First-principles data

- amorphous SiO2 with 4.1 OH per nm², band of the C-C stretch of CH3 bonded to C (mixed with the rock of CH3 bonded to C; the higher in wavenumber of 2 such; 2 modes per cell) at the reacting site after the step O-H* + SiMe3(NEt2) → O-SiMe2(NEt2)* + CH4, 1.5 nm² cell: r²SCAN+rVV10 (remark: one small patch, and a learned potential made the glass; the product may have lower forms) average length of the bonds undergoing the stretching vibration 1.524 Å, k_∥ (Cartesian, interatomic, along the bond) 18.1 eV/Å², proportion of the band due to the named motion 40 %